{"compound": "Rb5IBr4", "space_group": "Immm", "method": "r2SCAN+rVV10", "electron effective mass [mₑ]": 0.38}
{"compound": "SrAgZn2Al", "space_group": "Imm2", "method": "r2SCAN", "interband contribution to ε2 at 3 eV": 6.9, "interband contribution to ε2 at 5 eV": 3.6}
{"compound": "C12H20N14Ni", "space_group": "P-1", "method": "r2SCAN+rVV10 shifted to the HSE06 gap", "refractive index at 589 nm in a direction 47° from the a axis": 1.66, "index of refraction at 589 nm along a principal axis tilted 44° from b": 1.75, "refractive index at 589 nm in another direction 47° from the a axis": 2.13}
{"compound": "Y6SbP3Se2", "space_group": "C2/m", "method": "r2SCAN", "formation enthalpy [eV per atom]": -1.90}
{"compound": "SrSc4Ag5", "space_group": "P4/mmm", "method": "r2SCAN", "interband contribution to ε2 at 3 eV": 7.9, "interband contribution to ε2 at 5 eV": 4.8}
{"compound": "CaY2Cu2Al7", "space_group": "R-3m", "method": "r2SCAN", "bulk elastic modulus [GPa]": 87}
{"compound": "Y2RhPtGa4", "space_group": "Amm2", "method": "r2SCAN", "reflectance at a wavelength of 450 nm [%]": 48, "reflectance at a wavelength of 550 nm [%]": 52, "reflectance at a wavelength of 633 nm [%]": 55, "reflectance at a wavelength of 650 nm [%]": 54}
{"compound": "DyPdGa2", "space_group": "Cmcm", "method": "r2SCAN", "5d orbital population per Dy atom (occupied states)": 2.1, "occupied Dy 5d band center relative to the Fermi level [eV]": -2.56, "4d orbital population per Pd atom (occupied states)": 9.2, "occupied Pd 4d band center relative to the Fermi level [eV]": -3.52, "4s orbital population per Ga atom (occupied states)": 1.1, "occupied Ga 4s band center relative to the Fermi level [eV]": -6.70}
{"compound": "Y3PSe2", "space_group": "Immm", "method": "r2SCAN", "CIELAB lightness": 45, "CIELAB a*": 32, "b*": -3, "CIELAB chroma": 32}
{"compound": "CaLa4Cu6S10", "space_group": "P-1", "method": "r2SCAN", "mean atoms-in-molecules (AIM) basin volume for Ca [Å3]": 12.4, "mean atoms-in-molecules (AIM) basin volume for La [Å3]": 20.6, "mean atoms-in-molecules (AIM) basin volume for Cu [Å3]": 13.0, "mean atoms-in-molecules (AIM) basin volume for S [Å3]": 24.5}
{"compound": "YScCu2Ga2", "space_group": "P-3m1", "method": "r2SCAN", "interband contribution to ε2 at 0.5 eV": 27, "interband contribution to ε2 at 0.75 eV": 37, "interband contribution to ε2 at 1 eV": 44, "interband contribution to ε2 at 1.25 eV": 29, "interband contribution to ε2 at 1.5 eV": 22, "interband contribution to ε2 at 2 eV": 12}
{"compound": "RbCl5", "space_group": "Cm", "method": "r2SCAN+rVV10", "4p orbital population per Rb atom (occupied states)": 6.0, "occupied Rb 4p band center relative to the valence band maximum [eV]": -9.06, "3p orbital population per Cl atom (occupied states)": 5.1, "occupied Cl 3p band center relative to the valence band maximum [eV]": -2.16}
{"compound": "Sc4AuS2", "space_group": "Cmcm", "method": "r2SCAN", "N_3d(EF) of Sc in states/(eV·Sc atom)": 0.62, "N_5d(EF) of Au in states/(eV·Au atom)": 0.066, "N_3p(EF) of S in states/(eV·S atom)": 0.037}
{"compound": "CuMgMn3O8", "space_group": "C2/m", "method": "r2SCAN+U shifted to the HSE06 gap", "refractive index in the long-wavelength limit": 2.18, "electronic contribution to the dielectric constant": 4.77, "refractive index at 589 nm": 2.28, "long-wavelength Δn": 0.321, "refractive-index anisotropy at 589 nm": 0.390, "energy at which direct absorption first reaches 1 per micrometre [eV]": 3.05}
{"compound": "NaBiWTeO8", "space_group": "I-4", "method": "r2SCAN shifted to the HSE06 gap + SOC", "energy at which direct absorption first reaches 1 per micrometre [eV]": 4.14, "calculated onset–gap separation (E_onset − E_gap) [eV]": 0.08, "energy at which direct absorption first reaches 10 per micrometre [eV]": 4.15, "absorption coefficient at 589 nm from direct transitions [per μm]": 0.00, "theoretical maximum power conversion efficiency of a 0.5 μm thick solar cell from direct absorption [%]": 0.0}
{"compound": "RbPbCuS2", "space_group": "P2/c", "method": "r2SCAN+rVV10", "mean atomic volume [Å³/atom]": 28.5}